Calculations on a surface Al atom (bonded to 3 O, and to C of the adsorbate; 0.3 Å above the adsorbate-free surface's top heavy atom) beside intact adsorbed BMe3 on pristine α-Al2O3(0001) (coverage 0.73 per nm²) with HSE06 ΔSCF on r²SCAN+rVV10 geometries (remark: its lab check passed, but had no case like this) yield an Al 2p3/2 core-level shift with respect to the substrate line of 0.41 eV. Calculations on a surface Al atom (bonded to 3 N, and to S of the adsorbate; 1.8 Å below the adsorbate-free surface's top heavy atom) beside intact adsorbed EtSH on partially F-terminated AlN(0001) (three F to every four top Al atoms) (coverage 1.00 per nm²) with r²SCAN ΔSCF on r²SCAN+rVV10 geometries (remark: its lab check passed, but had no case like this; the slab has an unscreened polarization field; the slab's own field lowers the top's lines by roughly 0.55 eV against the substrate's; a bond of the surface opens) yield an Al 2p3/2 core-level shift with respect to the substrate line of 0.03 eV and an initial-state contribution to the Al 2p3/2 core-level shift relative to the substrate peak of 0.02 eV.